Within LDA, Fe2SiO4 [I-42m] (remark: not the ground state) is found to have a magnetic moment of 1.13 μB/atom.